Compound & Symmetry & System & Method & Remark & Result \\
\hline
Nb$_{6}$Si$_{5}$ (251) & Ibam & - & r2SCAN meta-GGA & - & work function Φ 4.18 eV \\
Ca$_{2}$Pd$_{6}$Sb & C2/m & - & r2SCAN meta-GGA & - & formation energy from the elements -0.64 eV atom⁻¹ \\
Rb$_{2}$Ba$_{3}$I$_{8}$ & C2/m & - & HSE06 hybrid DFT & - & calculated E$_{g}$ (direct) 5.00 eV \\
Ca$_{3}$Pd$_{4}$As$_{4}$ & Immm & - & r2SCAN meta-GGA & - & mean atomic volume 19.0 A^3/atom \\
AlV$_{2}$O$_{4}$ & Fd-3m & - & r2SCAN meta-GGA & - & largest local moment 1.77 μB; μ_0M_s 0.00 T; absolute DOS spin polarization at E$_{F}$ 0.00 %; E(lowest non-FM order) − E(FM) -219 meV per magnetic atom \\
Cd$_{2}$AuInSe$_{2}$S$_{2}$ & Cm & - & r2SCAN+rVV10 & - & density 5.96 g/cm^3; E$_{compound}$ − E$_{competing}$ phases 116 meV/atom; E$_{coh}$ 3.11 eV atom⁻¹ \\
Zr$_{6}$Co$_{23}$ & Fm-3m & - & r2SCAN meta-GGA & - & density 8.35 g/cm^3; E$_{compound}$ − E$_{competing}$ phases -40 meV/atom; E$_{coh}$ 5.12 eV atom⁻¹; total DOS at the Fermi energy 0.68 per eV per atom \\
CdGaSnSb$_{3}$ & Imm2 & - & r2SCAN+rVV10 & - & net magnetic moment μ 0.00 μB per atom \\
NiGaAlO$_{4}$ & Imma & neutral O vacancy (VO) & r2SCAN meta-GGA & - & change in net magnetic moment per vacancy 0.00 μB \\
Zr$_{3}$SiN$_{2}$ & P6$_{3}$/mmc & - & r2SCAN meta-GGA & - & density 6.39 g/cm^3; E$_{compound}$ − E$_{competing}$ phases 157 meV/atom; E$_{coh}$ 6.68 eV atom⁻¹; total DOS at the Fermi energy 0.30 per eV per atom \\
Cs$_{2}$PdAs$_{2}$ & Cmcm & - & r2SCANh & - & formation energy from the elements -0.68 eV atom⁻¹ \\
Na2CdSnSe4 & I-42m & - & r2SCAN+rVV10 & - & net magnetic moment μ 0.00 μB per atom \\
Mn15Ni16Y & Fm-3m & (3 1 1)-oriented surface & r2SCAN meta-GGA & - & E$_{surf}$ 2.05 J m-2 \\
Cu$_{4}$ZrTe$_{4}$ & I-42m & - & optB86b-vdW & - & formation energy from the elements -0.28 eV atom⁻¹ \\
VRh18Zn10B8 & P4/mbm & - & r2SCAN meta-GGA & the magnetic order is undecided & largest local moment 0.80 μB; μ_0M_s 0.02 T; absolute DOS spin polarization at E$_{F}$ 15 %; E(lowest non-FM order) − E(FM) 0.0 meV per magnetic atom \\
Zn4SeS3 & I-42m & - & r2SCAN+rVV10 & - & hydrogenic donor binding energy 35.0 meV; orbit radius of a donor electron in the hydrogenic model 23.7 Å; static relative permittivity ε$_{r}$ screening a point charge 8.6 \\
NdMnSi$_{2}$ & Cmcm & - & r2SCAN+rVV10 & - & shear modulus 71 GPa; modulus of elasticity 167 GPa \\
GeSb$_{2}$Te$_{4}$ (GST124) & R3m & - & r2SCAN+rVV10 & - & mean atomic volume 31.3 A^3/atom \\
Zr$_{2}$CTe & R3m & - & r2SCAN meta-GGA & - & mean atomic volume 18.2 A^3/atom \\
BiTeO4 & Cc & - & r2SCAN meta-GGA & - & r2SCAN electronic dielectric constant 5.27 \\
Ba$_{15}$Ti$_{24}$SnO$_{64}$ & Cm & - & r2SCAN meta-GGA & - & formation energy from the elements -3.30 eV atom⁻¹ \\
MgBe2Te3 & Cmc21 & - & r2SCANh & - & calculated E$_{g}$ (direct) 3.51 eV; calculated E$_{g}$^SOC 3.06 eV; density 4.56 g/cm^3; E$_{compound}$ − E$_{competing}$ phases 35 meV/atom \\
Gd$_{3}$YO$_{6}$ & R-3 & - & PBEsol, at the ground state's structure & - & estimated depth of the Ce³⁺ 5d level below the conduction band edge -0.13 eV \\
Zr3PSe3 & P21/m & - & r2SCAN meta-GGA & - & bulk modulus B$_{0}$ 73 GPa \\